Calculated properties

Within r2SCAN+U, Cu2MnTiO6 (space group P1) (remark: the magnetic order is undecided) is found to have a magnetic moment of 0.1 μB per atom.